crystal, space group, functional, remark, energy of mixing from Ba2CaSnTe4 and Ba2CaGeTe4 in the P2/m structure [meV/atom]
Ba4Ca2SnGeTe8, C2/m, PBE0-1/3, doubtful: it includes the strain energy of another functional's geometry, 1.952